{"formula": "In2GaAl2N5", "sg": "R3m", "xc": "PBE+D3(BJ)", "remark": "doubtful: it includes the strain energy of another functional's geometry", "formation energy from the elements [eV atom⁻¹]": -0.73}
{"formula": "TiYAl2O6", "sg": "Imm2", "xc": "DFT-PBE", "formation energy from the elements [eV atom⁻¹]": -2.97}